Within r2SCAN+rVV10, the reaction Te-O + NH3 → Te-NH2 + H-O of one molecule with one Te-O bond in amorphous TeO₂ network (at the saddle point for breaking a typical 2.03 Å bond between the Te under attack (4 O neighbors) and the leaving O (2 Te neighbors, bond angle 123°)) (remark: a learned potential made the glass; the attacked bond doesn't fully break) is found to have a partial-Hessian imaginary frequency (remaining host atoms fixed) of 748 cm-1, a d(Te–O) between the attacked and leaving atoms of 2.37 Å, an internuclear distance r between the attacked tellurium and the nitrogen of the attacking molecule of 2.17 Å, a r(N_mol···H_transferred) of 1.43 Å and an internuclear distance r from the migrating H to the leaving-group O of 1.14 Å.